Simulation summary

Calculations on Sc4HfCo5 in P4/mmm with DFT (r2SCAN) yield a formation energy from the elements of -0.3 eV/atom.
Calculations on ordered CuIn0.5Al0.5Te1.875S0.125 in P1 with DFT (r2SCAN) yield a formation energy from the elements of -0.4 eV/atom.